Computed values

Calculations on the reaction Ru(PhEt)(Et-chd) → Ru(PhEt)* + Et-chd (Ru(PhEt)(Et-chd) = (1-ethyl-1,4-cyclohexadiene)(ethylbenzene)ruthenium) on a-TiO$_{2}$ slab with 4.1 surface OH per nm² (1.46 nm² cell, gas at 10 Pa) with transition-state theory on r²SCAN+rVV10 (remark: this method missed its lab check on sticking probabilities; a higher saddle may lie on the way; a lower path may exist; an upper limit; its electronic state is in doubt; may be too low, as electrons probably enter the slab's coarsely sampled conduction band; one patch of a glass that a learned potential made) yield a lg of the reactive collision probability at the surface at 250 °C of -6.7.
With transition-state theory with Eckart tunneling on ωB97M-V//ωB97X-D3(BJ), we obtain for WF$_{6}$ + SiH$_{3}$ → WF$_{5}$ + SiH$_{3}$F (abstraction, gas phase) (remark: not checked against measurements; strong spin-orbit coupling is left out) a log10 of the ratio of reaction rate to collision rate at 100 °C in the high-pressure limit of -7.5, a log10 of the ratio of reaction rate to collision rate at 200 °C in the high-pressure limit of -6.6, a log10 of the ratio of reaction rate to collision rate at 300 °C in the high-pressure limit of -6.0 and a log10 of the ratio of reaction rate to collision rate at 400 °C in the high-pressure limit of -5.6.
With transition-state theory with Eckart tunneling on ωB97M-V//ωB97X-D3(BJ), we obtain for the gas-phase ligand exchange RhCp(CO)2 + AlH3 → RhH(CO)2 + AlH2Cp (remark: not checked against measurements; in ωB97M-V at 300 °C it's limited by the products' separation, so only an upper bound; part of the path wasn't followed, so the barrier may be higher; overstated, as the saddle lies below the reactants) a log10 of the ratio of reaction rate to collision rate at 100 °C in the high-pressure limit of -10.2, a log10 of the ratio of reaction rate to collision rate at 200 °C in the high-pressure limit of -7.6, a log10 of the ratio of reaction rate to collision rate at 300 °C in the high-pressure limit of -5.9 and a log10 of the ratio of reaction rate to collision rate at 400 °C in the high-pressure limit of -5.1.
Calculations on the gas-phase addition of NH$_{3}$ to RuOF$_{4}$ to form Ru(NH$_{2}$)(OH)F$_{4}$ with transition-state theory with Eckart tunneling on ωB97M-V//ωB97X-D3(BJ) (remark: not checked against measurements; spin-contaminated; needs a change of spin, so may be far slower; may be far slower at low pressure) yield a log_10 P$_{r}$ (reaction probability per collision, triplet path, HPL, 100 °C) of -16.1, a log_10 P$_{r}$ (reaction probability per collision, triplet path, HPL, 200 °C) of -13.7, a log_10 P$_{r}$ (reaction probability per collision, triplet path, HPL, 300 °C) of -11.9 and a log_10 P$_{r}$ (reaction probability per collision, triplet path, HPL, 400 °C) of -10.6.
Calculations on the gas-phase proton-transfer reaction SiH$_{2}$Cl$_{2}$ + CH$_{3}$OH → SiH$_{2}$ClOCH$_{3}$ + HCl with transition-state theory with Eckart tunneling on ωB97M-V//ωB97X-D3(BJ) (remark: this method missed its lab check on rates; part of the path wasn't followed, so the barrier may be higher) yield a log10 of the ratio of reaction rate to collision rate at 100 °C in the high-pressure limit of -10.4, a log10 of the ratio of reaction rate to collision rate at 200 °C in the high-pressure limit of -9.2, a log10 of the ratio of reaction rate to collision rate at 300 °C in the high-pressure limit of -8.5 and a log10 of the ratio of reaction rate to collision rate at 400 °C in the high-pressure limit of -7.9.
Calculations on the gas-phase reaction WF6 + Si(OCH3)(OSiH3)3 → W(OSi(OSiH3)3)F5 + CH3F (second reactant: a molecular model of a methoxy group; surface modeled: silica) with transition-state theory with Eckart tunneling on ωB97M-V//ωB97X-D3(BJ) (remark: not checked against measurements) yield a log10 of the ratio of reaction rate to collision rate at 100 °C in the high-pressure limit of -36.7, a log10 of the ratio of reaction rate to collision rate at 200 °C in the high-pressure limit of -30.3, a log10 of the ratio of reaction rate to collision rate at 300 °C in the high-pressure limit of -26.1 and a log10 of the ratio of reaction rate to collision rate at 400 °C in the high-pressure limit of -23.1.
Calculations on the reaction Ru(PhEt)(Et-chd) → Ru(PhEt)* + Et-chd (with further changes of bonds; Ru(PhEt)(Et-chd) = (1-ethyl-1,4-cyclohexadiene)(ethylbenzene)ruthenium) on amorphous SiO2 with 4.1 OH per nm² (1.45 nm² cell, gas at 10 Pa) with transition-state theory on HSE06-D3(BJ)//r²SCAN+rVV10 (remark: r2SCAN+rVV10 missed its lab check on sticking probabilities; a higher saddle may lie on the way; a lower path may exist; one patch of a glass that a learned potential made; other bonds change too; the products lie above the transition state; the slab has a lower form) yield a lg of the reactive collision probability at the surface at 250 °C of -9.5.
Calculations on the reaction MoOCl4 → MoOCl3* + Cl* on Ru(0001), with a quarter layer of O in hcp hollows (2×2) (1.01 nm² cell, gas at 10 Pa) with transition-state theory on optB88-vdW//r²SCAN+rVV10 (remark: r2SCAN+rVV10 missed its lab check on sticking probabilities; an upper limit; no saddle was found) yield a lg of the reactive collision probability at the surface at 250 °C of 0.0.
With transition-state theory with Eckart tunneling on ωB97M-V//ωB97X-D3(BJ), we obtain for the gas-phase ligand exchange Ru(C2H5)Cp(CO)2 + SiH2Cl2 → RuHCp(CO)2 + SiHCl2CH2CH3 (remark: not checked against measurements; part of the path wasn't followed, so the barrier may be higher) a log10 of the ratio of reaction rate to collision rate at 100 °C in the high-pressure limit of -30.6, a log10 of the ratio of reaction rate to collision rate at 200 °C in the high-pressure limit of -25.5, a log10 of the ratio of reaction rate to collision rate at 300 °C in the high-pressure limit of -22.1 and a log10 of the ratio of reaction rate to collision rate at 400 °C in the high-pressure limit of -19.7.
Calculations on the reaction O-H* + Hf(NMe2)4 → O-Hf(NMe2)3* + HNMe2 (Hf(NMe2)4 = tetrakis(dimethylamido)hafnium) on a-Ta$_{2}$O$_{5}$ slab with 4.7 surface OH per nm² (1.27 nm² cell, gas at 10 Pa) with transition-state theory on ωB97M-V//r²SCAN+rVV10 (remark: r2SCAN+rVV10 missed its lab check on sticking probabilities; an upper limit; no saddle was found; one patch of a glass that a learned potential made; the slab has a lower form; with estimated vibrations) yield a lg of the reactive collision probability at the surface at 250 °C of 0.0.
Calculations on the gas-phase reaction CH3CH2OH + cyclo[CH2SiH2CH2SiH2] → CH3CH2OSiH2CH2SiH2CH3 (second reactant: a molecular model of a carbosilane ring of two Si; surface modeled: a low-k organosilicate) with transition-state theory with Eckart tunneling on ωB97M-V//ωB97X-D3(BJ) (remark: not checked against measurements) yield a log10 of the ratio of reaction rate to collision rate at 100 °C in the high-pressure limit of -20.3, a log10 of the ratio of reaction rate to collision rate at 200 °C in the high-pressure limit of -17.1, a log10 of the ratio of reaction rate to collision rate at 300 °C in the high-pressure limit of -15.1 and a log10 of the ratio of reaction rate to collision rate at 400 °C in the high-pressure limit of -13.6.
Calculations on the reaction Mo(PhEt)2 → C16H19Mo* + H* (by C-H scission; Mo(PhEt)2 = bis(ethylbenzene)molybdenum) at a full inhibitor layer of bis(dimethylamino)dimethylsilane (bound by SiMe2(NMe2)2 → SiC6H17N2* + ½ H2; 2.0 per nm²), less one molecule per cell, on bare Mo(110) (1.54 nm² cell, gas at 10 Pa) with transition-state theory on rev-vdW-DF2//r²SCAN+rVV10 (remark: not checked against measurements; a spectator ligand has slipped on or left its metal; a structure isn't fully relaxed; with estimated vibrations) yield a lg of the reactive collision probability at the surface at 250 °C of 0.0.
Calculations on the reaction Hf(NO3)4 → HfN4O12* (with its ring open) at a full inhibitor layer of bis(dimethylamino)dimethylsilane (bound by SiMe2(NMe2)2 → SiC4H12N* + C2H6N*; 1.3 per nm²), less one molecule per cell, on bare W(110) (1.48 nm² cell, gas at 10 Pa) with transition-state theory on rev-vdW-DF2//r²SCAN+rVV10 (remark: not checked against measurements; an upper limit; with estimated vibrations) yield a lg of the reactive collision probability at the surface at 250 °C of 0.0.
With transition-state theory on rev-vdW-DF2//r²SCAN+rVV10, we obtain for the reaction [C4H9S]* + Mo(MeCp)(CO)2(NO) → [C4H9S]Mo(MeCp)(CO)(NO)* + CO (Mo(MeCp)(CO)2(NO) = dicarbonyl(methylcyclopentadienyl)(nitrosyl)molybdenum) at a full inhibitor layer of butanethiol (bound by BuSH → C4H9S* + ½ H2; 5.6 per nm²) on bare TiN(100) (1.78 nm² cell, gas at 10 Pa) (remark: not checked against measurements; from a constrained structure, not a true saddle; the reference layer relaxed to a lower form; with estimated vibrations) a lg of the reactive collision probability at the surface at 250 °C of -49.0.
With transition-state theory with Eckart tunneling on ωB97M-V//ωB97X-D3(BJ) (ωB97X-V for some structures), we obtain for the gas-phase reaction MoOF4 + Si(OH)3(Si(OH)3) → MoO(Si(OH)3)F3 + SiF(OH)3 (second reactant: a molecular model of an oxygen vacancy, which is an Si-Si bond; surface modeled: silica) (remark: not checked against measurements; another of the model's groups binds in the highest saddle, which may lie too low) a log10 of the ratio of reaction rate to collision rate at 100 °C in the high-pressure limit of -15.5, a log10 of the ratio of reaction rate to collision rate at 200 °C in the high-pressure limit of -13.7, a log10 of the ratio of reaction rate to collision rate at 300 °C in the high-pressure limit of -12.5 and a log10 of the ratio of reaction rate to collision rate at 400 °C in the high-pressure limit of -11.6.
With transition-state theory with Eckart tunneling on ωB97M-V//ωB97X-D3(BJ), we obtain for the gas-phase protolysis IrCp(CO)2 + CH3OH → Ir(CH3O)(CO)2 + CpH (remark: this method missed its lab check on rates) a log10 of the ratio of reaction rate to collision rate at 100 °C in the high-pressure limit of -22.3, a log10 of the ratio of reaction rate to collision rate at 200 °C in the high-pressure limit of -17.5, a log10 of the ratio of reaction rate to collision rate at 300 °C in the high-pressure limit of -14.8 and a log10 of the ratio of reaction rate to collision rate at 400 °C in the high-pressure limit of -13.3.
Calculations on the gas-phase reaction Hf(CH3O)(MeCp)2(CH3) + HOSiH2OSiH2OH → Hf(OSiH2OSiH2OH)(MeCp)2(CH3) + CH3OH (second reactant: a molecular model of a pair of neighbouring silanols; surface modeled: silica) with transition-state theory with Eckart tunneling on ωB97M-V//ωB97X-D3(BJ) (remark: not checked against measurements; a proton relay through the neighboring OH wasn't searched, and can be far lower; overstated, as the saddle lies below the reactants) yield a log10 of the ratio of reaction rate to collision rate at 100 °C in the high-pressure limit of -5.7, a log10 of the ratio of reaction rate to collision rate at 200 °C in the high-pressure limit of -6.4, a log10 of the ratio of reaction rate to collision rate at 300 °C in the high-pressure limit of -6.8 and a log10 of the ratio of reaction rate to collision rate at 400 °C in the high-pressure limit of -7.1.
With transition-state theory on ωB97M-V//r²SCAN+rVV10, we obtain for the reaction [C5H7O2]* + Ru(EtCp)2 → EtCp* + [C5H7O2]Ru(EtCp)* (Ru(EtCp)2 = bis(ethylcyclopentadienyl)ruthenium) at a full inhibitor layer of acetylacetone (enol) (bound by Hacac + OH* → C5H7O2* + H2O; 3.6 per nm²) on amorphous Al2O3 with 7.2 OH per nm² (1.11 nm² cell, gas at 10 Pa) (remark: not checked against measurements; a surface atom is drawn up, over an unknown barrier; from a constrained structure, not a true saddle; one patch of a glass that a learned potential made; the slab has a lower form; with estimated vibrations) a lg of the reactive collision probability at the surface at 250 °C of -42.1.
With transition-state theory with Eckart tunneling on ωB97M-V//ωB97X-D3(BJ), we obtain for the homogeneous gas reaction in which IrCl(CO)$_{2}$ oxidatively adds H$_{2}$O to afford IrH(OH)Cl(CO)$_{2}$ (remark: this method missed its lab check on rates; may be far slower at low pressure) a log10 of the ratio of reaction rate to collision rate at 100 °C in the high-pressure limit of -9.6, a log10 of the ratio of reaction rate to collision rate at 200 °C in the high-pressure limit of -8.6, a log10 of the ratio of reaction rate to collision rate at 300 °C in the high-pressure limit of -8.0 and a log10 of the ratio of reaction rate to collision rate at 400 °C in the high-pressure limit of -7.4.
Calculations on the gas-phase proton-transfer reaction SiF$_{4}$ + N$_{2}$H$_{4}$ → SiF$_{3}$NHNH$_{2}$ + HF with transition-state theory with Eckart tunneling on ωB97M-V//ωB97X-D3(BJ) (remark: this method missed its lab check on rates) yield a log10 of the ratio of reaction rate to collision rate at 100 °C in the high-pressure limit of -18.4, a log10 of the ratio of reaction rate to collision rate at 200 °C in the high-pressure limit of -15.5, a log10 of the ratio of reaction rate to collision rate at 300 °C in the high-pressure limit of -13.5 and a log10 of the ratio of reaction rate to collision rate at 400 °C in the high-pressure limit of -12.1.
Calculations on the gas-phase reaction MoOF4 + cyclo[NHSiH2NHSiH2] → Mo(cyclo[NSiH2NHSiH2])(OH)F4 (second reactant: a molecular model of a silazane ring of two Si; surface modeled: silicon nitride) with transition-state theory with Eckart tunneling on ωB97M-V//ωB97X-D3(BJ) (remark: not checked against measurements; a structure keeps a stray imaginary mode) yield a log10 of the ratio of reaction rate to collision rate at 100 °C in the high-pressure limit of -24.5, a log10 of the ratio of reaction rate to collision rate at 200 °C in the high-pressure limit of -20.6, a log10 of the ratio of reaction rate to collision rate at 300 °C in the high-pressure limit of -18.0 and a log10 of the ratio of reaction rate to collision rate at 400 °C in the high-pressure limit of -16.2.
Calculations on the gas-phase ligand exchange Nb(CH3O)5 + SiH2Cl2 → Nb(CH3O)4Cl + SiH2ClOCH3 with transition-state theory with Eckart tunneling on ωB97M-V//ωB97X-D3(BJ) (remark: not checked against measurements; a lower saddle may exist; overstated, as the saddle lies below the reactants) yield a log10 of the ratio of reaction rate to collision rate at 100 °C in the high-pressure limit of -4.6, a log10 of the ratio of reaction rate to collision rate at 200 °C in the high-pressure limit of -5.1, a log10 of the ratio of reaction rate to collision rate at 300 °C in the high-pressure limit of -5.4 and a log10 of the ratio of reaction rate to collision rate at 400 °C in the high-pressure limit of -5.6.
Calculations on the reaction MoOCl4 → MoOCl3* + Cl* on pristine Ta(110) (1.23 nm² cell, gas at 10 Pa) with transition-state theory on rev-vdW-DF2//r²SCAN+rVV10 (remark: this method missed its lab check on sticking probabilities; a lower, reacted state exists; an upper limit; no saddle was found) yield a lg of the reactive collision probability at the surface at 250 °C of 0.0.
With transition-state theory with Eckart tunneling on ωB97M-V//ωB97X-D3(BJ), we obtain for the gas-phase reaction of WCl6 with (CH3)2NNH2 to form W(CH3N(CH3)NH)Cl5 by proton transfer and HCl elimination (remark: this method missed its lab check on rates) a log10 of the ratio of reaction rate to collision rate at 100 °C in the high-pressure limit of -14.4, a log10 of the ratio of reaction rate to collision rate at 200 °C in the high-pressure limit of -12.7, a log10 of the ratio of reaction rate to collision rate at 300 °C in the high-pressure limit of -11.6 and a log10 of the ratio of reaction rate to collision rate at 400 °C in the high-pressure limit of -10.7.
Calculations on the reaction N-H* + PCl3 → N-PCl2* + HCl on a-Si$_{3}$N$_{4}$ surface bearing 4.3 NH$_{2}$ groups and 4.3 NH groups per nm² (1.16 nm² cell, gas at 10 Pa) with transition-state theory on r²SCAN+rVV10 (remark: this method missed its lab check on sticking probabilities; its edge-sharing tetrahedra may be unusually reactive; one patch of a glass that a learned potential made; the slab has a lower form) yield a lg of the reactive collision probability at the surface at 250 °C of -0.7.
Calculations on the reaction OH* + AcOH → OAc* + H2O (AcOH = acetic acid) on hydroxylated monoclinic ZrO2(-111), with 4.5 bridging OH per nm² (1.33 nm² cell, gas at 10 Pa) with transition-state theory on r²SCAN+rVV10 (remark: this method missed its lab check on sticking probabilities; an upper limit; no saddle was found) yield a lg of the reactive collision probability at the surface at 250 °C of 0.0.
Calculations on the gas-phase reaction SiCl3(CH2CH2CH3) + SiH(OSiH3)3 → Si(OSiH3)3(SiCl2(CH2CH2CH3)) + HCl (second reactant: a molecular model of a hydride; surface modeled: silica) with transition-state theory with Eckart tunneling on ωB97M-V//ωB97X-D3(BJ) (remark: not checked against measurements) yield a log10 of the ratio of reaction rate to collision rate at 100 °C in the high-pressure limit of -40.4, a log10 of the ratio of reaction rate to collision rate at 200 °C in the high-pressure limit of -33.2, a log10 of the ratio of reaction rate to collision rate at 300 °C in the high-pressure limit of -28.5 and a log10 of the ratio of reaction rate to collision rate at 400 °C in the high-pressure limit of -25.2.
Calculations on the gas-phase reaction Hf(CH3O)(MeCp)2(CH3) + cyclo[NHSiH2NHSiH2] → Hf(cyclo[NSiH2NHSiH2])(CH3O)(MeCp)(CH3) + MeCpH (second reactant: a molecular model of a silazane ring of two Si; surface modeled: silicon nitride; MeCpH: 1-methylcyclopentadiene) with transition-state theory with Eckart tunneling on ωB97M-V//ωB97X-D3(BJ) (remark: not checked against measurements; a structure keeps a stray imaginary mode) yield a log10 of the ratio of reaction rate to collision rate at 100 °C in the high-pressure limit of -21.2, a log10 of the ratio of reaction rate to collision rate at 200 °C in the high-pressure limit of -18.2, a log10 of the ratio of reaction rate to collision rate at 300 °C in the high-pressure limit of -16.1 and a log10 of the ratio of reaction rate to collision rate at 400 °C in the high-pressure limit of -14.6.
Calculations on the homogeneous gas reaction in which MoI$_{4}$ oxidatively adds SiH$_{4}$ to afford MoH(SiH$_{3}$)I$_{4}$ with transition-state theory with Eckart tunneling on ωB97M-V//ωB97X-D3(BJ) (remark: this method missed its lab check on rates; part of the path wasn't followed, so the barrier may be higher; needs a change of spin, so may be far slower; may be far slower at low pressure; a path in another spin may be far faster) yield a log10 of the per-collision reaction probability for the singlet pathway at 100 °C in the high-pressure limit of -28.5, a log10 of the per-collision reaction probability for the singlet pathway at 200 °C in the high-pressure limit of -23.2, a log10 of the per-collision reaction probability for the singlet pathway at 300 °C in the high-pressure limit of -19.8 and a log10 of the per-collision reaction probability for the singlet pathway at 400 °C in the high-pressure limit of -17.3.
Calculations on the gas-phase reaction of RhCl(PF3) with CH4 giving the oxidative-addition product RhH(CH3)Cl(PF3) with transition-state theory with Eckart tunneling on ωB97M-V//ωB97X-D3(BJ) (remark: this method missed its lab check on rates; needs a change of spin, so may be far slower; may be far slower at low pressure) yield a log10 of the per-collision reaction probability for the singlet pathway at 100 °C in the high-pressure limit of -6.0, a log10 of the per-collision reaction probability for the singlet pathway at 200 °C in the high-pressure limit of -5.6, a log10 of the per-collision reaction probability for the singlet pathway at 300 °C in the high-pressure limit of -5.3 and a log10 of the per-collision reaction probability for the singlet pathway at 400 °C in the high-pressure limit of -5.0.
Calculations on the reaction [C4H9O3P]H* + HfCl4 → [C4H9O3P]HfCl3* + HCl at a full inhibitor layer of butylphosphonic acid (bound by BuPO3H2 + OH* → PC4H10O3* + H2O; 3.4 per nm²) on amorphous MoO$_{3}$ slab with a surface OH density of 4.1 per nm², modeling the native oxide on molybdenum (1.46 nm² cell, gas at 10 Pa) with transition-state theory on r²SCAN+rVV10 (remark: not checked against measurements; from a constrained structure, not a true saddle; one patch of a glass that a learned potential made; with estimated vibrations) yield a lg of the reactive collision probability at the surface at 250 °C of 0.0.
Calculations on the reaction BuPO3H2 → O2P(OH)Bu* + H* (by O-H scission, with the H going to the surface's N; BuPO3H2 = butylphosphonic acid) on bare cubic TaN(100), distorted (1.54 nm² cell, gas at 10 Pa) with transition-state theory on rev-vdW-DF2//r²SCAN+rVV10 (remark: this method missed its lab check on sticking probabilities; a structure isn't fully relaxed; an upper limit; its electronic state is in doubt; no saddle was found; the ideal slab's distortion is peculiar to this cell) yield a lg of the reactive collision probability at the surface at 250 °C of 0.0.